Holes in orthorhombic perovskite InYO₃ was studied in r2SCAN + spin-orbit coupling, where its Seebeck coefficient at 300 K (doping 1e+18 per cm³) equals 544 μV/K, its Seebeck coefficient at 300 K (doping 1e+19 per cm³) equals 348 μV/K, its Seebeck coefficient at 300 K (doping 1e+20 per cm³) equals 168 μV/K and its Seebeck coefficient at 300 K (doping 1e+21 per cm³) equals 84 μV/K.

Holes in tetragonal ScKRb₂F₆ was studied in r2SCAN + spin-orbit coupling (remark: The holes are so heavy that they may hop rather than move in bands, which the calculation assumes), where its Seebeck coefficient at 300 K (doping 1e+18 per cm³) equals 841 μV/K, its Seebeck coefficient at 300 K (doping 1e+19 per cm³) equals 643 μV/K, its Seebeck coefficient at 300 K (doping 1e+20 per cm³) equals 444 μV/K and its Seebeck coefficient at 300 K (doping 1e+21 per cm³) equals 246 μV/K.

Holes in hexacelsian (Al₂BaSi₂O₈) in P3̄ was studied in r2SCAN + spin-orbit coupling (remark: The holes are so heavy that they may hop rather than move in bands, which the calculation assumes), where its Seebeck coefficient at 300 K (doping 1e+18 per cm³) equals 802 μV/K, its Seebeck coefficient at 300 K (doping 1e+19 per cm³) equals 604 μV/K, its Seebeck coefficient at 300 K (doping 1e+20 per cm³) equals 406 μV/K and its Seebeck coefficient at 300 K (doping 1e+21 per cm³) equals 211 μV/K.

Holes in Sn₂Rb₂O₃ in R3̄m was studied in HSE06 + spin-orbit coupling, where its Seebeck coefficient at 300 K (doping 1e+18 per cm³) equals 320 μV/K, its Seebeck coefficient at 300 K (doping 1e+19 per cm³) equals 142 μV/K and its Seebeck coefficient at 300 K (doping 1e+20 per cm³) equals 41 μV/K.

Holes in Pd₃TlO₄ in Fm3̄m was studied in HSE06 + spin-orbit coupling, where its Seebeck coefficient at 300 K (doping 1e+18 per cm³) equals 608 μV/K, its Seebeck coefficient at 300 K (doping 1e+19 per cm³) equals 410 μV/K, its Seebeck coefficient at 300 K (doping 1e+20 per cm³) equals 220 μV/K and its Seebeck coefficient at 300 K (doping 1e+21 per cm³) equals 79 μV/K.

Within HSE06 + spin-orbit coupling, electrons in SnTiF₆ in C2/c (remark: The electrons are so heavy that they may hop rather than move in bands, which the calculation assumes) is found to have a Seebeck coefficient at 300 K (doping 1e+18 per cm³) of -769 μV/K, a Seebeck coefficient at 300 K (doping 1e+19 per cm³) of -571 μV/K, a Seebeck coefficient at 300 K (doping 1e+20 per cm³) of -374 μV/K and a Seebeck coefficient at 300 K (doping 1e+21 per cm³) of -186 μV/K.

Holes in Cd₃O₂S in Cc was studied in HSE06 + spin-orbit coupling, where its Seebeck coefficient at 300 K (doping 1e+18 per cm³) equals 546 μV/K, its Seebeck coefficient at 300 K (doping 1e+19 per cm³) equals 350 μV/K, its Seebeck coefficient at 300 K (doping 1e+20 per cm³) equals 174 μV/K and its Seebeck coefficient at 300 K (doping 1e+21 per cm³) equals 74 μV/K.

Electrons in Sr2BiAlS5 in Cmc21 was studied in r2SCAN + spin-orbit coupling, where its Seebeck coefficient at 300 K (doping 1e+18 per cm³) equals -560 μV/K, its Seebeck coefficient at 300 K (doping 1e+19 per cm³) equals -362 μV/K, its Seebeck coefficient at 300 K (doping 1e+20 per cm³) equals -176 μV/K and its Seebeck coefficient at 300 K (doping 1e+21 per cm³) equals -36 μV/K.